DFT results

With GGA-PBEsol, we obtain for B2NP (space group P-4m2) an arithmetic mean of the Voigt and Reuss shear moduli of 214.6 GPa, an aggregate Young's modulus Y (VRH) of 491.8 GPa, a C11 of 515.3 GPa, a C12 of 39.94 GPa and a C13 of 118.2 GPa.
With r2SCAN meta-GGA, we obtain for intermetallic Ta3Ga (space group Pm-3n) a crystallographic density Dx of 14.76 g/cm³, a mean nearest-neighbor separation of 2.659 angstrom, a cell parameter a of 5.166 angstrom and a mean distance between the tantalum site and the 14 closest atoms of 3.002 angstrom.
With MN12-SX, we obtain for Sc2SiGeO7 (space group Cm) (-0.75% (001) biaxial strain) a theoretical minimum direct band gap of 6.754 eV.
With PET-OMat-S (machine-learned potential), we obtain for intermetallic ScPtCu (space group Cmcm) an enthalpy of formation of -0.8 eV atom⁻¹.
Calculations on Hg3BeSeTe3 (space group Pmm2) with r2SCAN meta-GGA (remark: without LO-TO splitting) yield a top zone-centre optical mode of 437 1/cm.
With GGA-PBEsol, we obtain for intermetallic Zr4AgZn3 (space group P4/mmm) an enthalpy of formation of -0.2 eV atom⁻¹.
Calculations on K2In2Si3GeO12 (space group P1) with GGA-PBEsol yield an orientationally averaged electronic relative permittivity εr,∞ of 3.257 and a directionally averaged long-wavelength refractive index of 1.805.
Calculations on Ca2AuP (space group Fm-3m) with r2SCAN meta-GGA yield an enthalpy of formation of -1.0 eV atom⁻¹.